Calculated properties

Formula; Symmetry; Method; Result
molybdenum iron boride MoFe₂B₄; Immm, orthorhombic; r2SCAN + spin-orbit coupling; "orbital magnetic moment of iron with spins along [0 1 −0.17] 0.035 μ_B; mL(Fe) with spins along the a direction 0.027 μ_B"
lanthanum iron carbide La₂Fe₂C₃; C2/m, monoclinic; r2SCAN + spin-orbit coupling; "orbital magnetic moment of lanthanum with spins along [−0.10 0 1] -0.004 μ_B; orbital magnetic moment of iron with spins along [−0.10 0 1] 0.023 μ_B; orbital magnetic moment of lanthanum with spins along [1 0 0.71] 0.003 μ_B; orbital magnetic moment of iron with spins along [1 0 0.71] 0.037 μ_B"
NiRh2Cu; Pmm2; r2SCAN + spin-orbit coupling; Cu orbital moment for magnetization along the b axis 0.004 μ_B
Fe-Rh-Sn compound Fe₃Rh₄Sn; P4/mmm, tetragonal; r2SCAN + spin-orbit coupling; "m_orb(Rh) for M ∥ c 0.015 μ_B; Rh orbital moment for magnetization along the b axis 0.013 μ_B"